Computed values

## Y$_{4}$AsO$_{4}$Cl [P2/m]
PBE results
formation enthalpy: -3.0 eV per atom

## barium zirconium lead oxide Ba$_{2}$ZrPbO$_{6}$ [P4/mmm]
WC results
conduction-band effective mass: 0.28 m0

## Zn$_{2}$Cd$_{2}$Se$_{3}$Te [P3m1]
PBEsol results
formation enthalpy: -0.5 eV per atom

## intermetallic Pt$_{3}$NiAl$_{4}$ [R3], +1% biaxial strain in the (0001) plane
rev-vdW-DF2 results
calculated band gap E$_{g}$: 0.0 eV

## GeSi$_{4}$C$_{5}$ [Cm], +4.5% biaxial strain in the (100) plane, other dimensions held
r2SCAN results
average nearest-neighbor distance: 1.863 angstrom
distance from germanium to the closest atom in its first coordination shell: 2.005 angstrom
longest Ge–neighbour distance in the first coordination sphere: 2.012 angstrom

## TiSiC$_{2}$ [P3m1], +2% biaxial strain in the (0001) plane, other dimensions held
PBEsol results
conduction-band effective mass: 0.88 m0

## SiGe [R$\bar{3}$m], +1% uniaxial strain along [0001]
revPBE results
conduction-band effective mass: 0.20 m0

## titanium vanadium niobium oxide TiV$_{2}$NbO$_{8}$ [Cmm2]
SCAN results
net magnetization: 0.2 μB/atom